First-principles data

Q: What does r2SCANh give for MgCd3Te4 (space group I-42m, No. 121) (+1.5% equibiaxial strain in (110))?
A: The calculated smallest direct gap is 1.924 eV.

Task: estimate the optB86b-vdW result for Ca3FeNb2O9 (space group P-3m1).
Answer: density of states within about 0.4 eV of the Fermi level 0.363 states/eV per atom, spin polarisation near the Fermi level -4.68 % and largest spin moment on one atom 2.014 μB

Task: estimate the PET-MAD-S 1.6+D3(BJ) (machine-learned potential) result for C6H9N3S2 (space group P2_1, No. 4) (at a pressure of 1.5 GPa).
Answer: volume 10.1 Å³ per atom

Q: What does PBEsol give for Pd2Ge3 (space group P6_3/mmc, No. 194)?
A: The lowest optical phonon at the zone centre (negative if imaginary) is 38.04 cm⁻¹.